Simulation summary

ordered Mg0.2Cd0.8S(100) surface (space group #119), 6.2 Å film
functional: N12-SX
valence band maximum below the vacuum level: 6.3 eV

RbKC2 (space group Pnma), (010) surface, 5.7 Å film
functional: DFT (PBEsol)
valence band maximum below the vacuum level: 3.3 eV

distrontium divanadate (Sr2V2O7), thin film exposing the (110) face, about 12 Å thick (on the ordered crystal's own axes), with S for the outermost O
functional: DFT (PBEsol)
valence band maximum below the vacuum level: 6.4 eV

LaCN2F(110) surface (space group #11), 12.6 Å film
functional: HISS
valence band maximum below the vacuum level: 6.4 eV

Ga4BAs4Sb(11-20) surface (space group #160), 3.9 Å film
functional: BEEF-vdW
valence band maximum below the vacuum level: 5.5 eV

Cd3O2S (space group Cc), (010) surface, 11.3 Å film
functional: r2SCAN meta-GGA
valence band maximum below the vacuum level: 6.2 eV

YHBrI (space group #186), ultrathin sheet, 4 layers
functional: rVV10
remark: doubtful
valence band maximum below the vacuum level: 5.5 eV

RbNaHgF6 (rubidium sodium mercury fluoride) (space group #149), (11-20) face, 8.8 Å film
functional: vdW-DF3-opt1
valence band maximum below the vacuum level: 7.8 eV